First-principles data

We ran EAM (force field) on W4Mo (space group Fmmm) (+0.8% uniaxial strain along [010]) (remark: without LO-TO splitting) and found that its highest Γ-point phonon frequency is 254 cm⁻¹.
When rhombohedral SrLiCu₂ intermetallic (space group #166) is calculated with PBEsol (remark: without LO-TO splitting), the highest Γ-point phonon frequency is 439 cm⁻¹.
When monoclinic O₈P₂SrZr (space group #12) is calculated with r2SCAN+D3(BJ) (remark: without LO-TO splitting), the highest Γ-point phonon frequency is 1209 cm⁻¹.
When monoclinic S₃SeTe₃Y₄ (space group #5) is calculated with r2SCAN (remark: without LO-TO splitting), the highest Γ-point phonon frequency is 312 cm⁻¹.
We ran MACE-MPA-0 (machine-learned potential) on rhombohedral Mg₂S₄TeZn₃ (space group #160) (remark: without LO-TO splitting) and found that its highest Γ-point phonon frequency is 340 cm⁻¹.
When monoclinic Cd₃In₃P₃SSe₂ (space group #8) (P = 0.5 GPa) is calculated with r2SCAN (remark: without LO-TO splitting), the highest Γ-point phonon frequency is 346 cm⁻¹.
When Sr2CdO3 (space group I4/mmm) is calculated with MACE-MPA-0 (machine-learned potential) (remark: without LO-TO splitting), the highest Γ-point phonon frequency is 437 cm⁻¹.
When monoclinic C₄Cs₂KPt₂Rb (space group #8) is calculated with PET-OMat-S (machine-learned potential) (remark: without LO-TO splitting), the highest Γ-point phonon frequency is 1803 cm⁻¹.
When rhombohedral MgScSe₂ (magnesium scandium selenide) (space group #166) is calculated with PET-OMat-S (machine-learned potential) (remark: without LO-TO splitting), the highest Γ-point phonon frequency is 277 cm⁻¹.
We ran PET-OMAD-S (machine-learned potential) on orthorhombic MgHg₂Zn₂Te₅ (magnesium mercury zinc telluride) (space group #44) (remark: without LO-TO splitting) and found that its highest Γ-point phonon frequency is 276 cm⁻¹.
We ran MACE-MPA-0 (machine-learned potential) on trigonal BaSrPd₂As₂ (barium strontium palladium arsenide) (space group #164) (remark: without LO-TO splitting) and found that its highest Γ-point phonon frequency is 157 cm⁻¹.
We ran PBEsol on Mo2AuC (space group R3m) (remark: without LO-TO splitting) and found that its highest Γ-point phonon frequency is 646 cm⁻¹.
We ran Stillinger-Weber (force field) on CdZn2Se3 (space group P3m1) (at 3 GPa) (remark: without LO-TO splitting) and found that its highest Γ-point phonon frequency is 340 cm⁻¹.
When R-Nb2O5 (space group C2/m) (+2% uniaxial strain along [010]) is calculated with r2SCAN (remark: without LO-TO splitting), the highest Γ-point phonon frequency is 820 cm⁻¹. Experiment gives unstrained Nb2O5 (N, C2/m) a highest zone-centre phonon of 995 cm⁻¹ (298 K).
We ran PET-OMat-S (machine-learned potential) on tetragonal CaZrCo₂ intermetallic (space group #123) (in the unit cell of CaZrIr₂) (remark: without LO-TO splitting) and found that its highest Γ-point phonon frequency is 210 cm⁻¹.
We ran HSE06 on tetragonal CdSTe₄Zn₄ (space group #82) (remark: without LO-TO splitting) and found that its highest Γ-point phonon frequency is 274 cm⁻¹.